At the r2SCAN+rVV10 level, Al on W's site beside a vacancy of Se in free-standing monolayer 2H-WSe2 (remark: not checked against measurements) shows a formation energy when neutral (from fcc Al, bcc W and solid Se) of 4.14 eV. At the rev-vdW-DF2 level, H-adatom-decorated Y_Mo in isolated 1L 2H-MoS2 (remark: the same atoms are lower as another defect; not checked against measurements) shows a formation energy when neutral (from hcp Y, H2 gas and bcc Mo) of 1.21 eV. At the DFT-HSE06 level, O on Se's site beside O on Se's site across the layer in free-standing monolayer 2H-MoSe2 (remark: not checked against measurements) shows a neutral defect formation energy referenced to O2 gas and solid Se of -2.53 eV.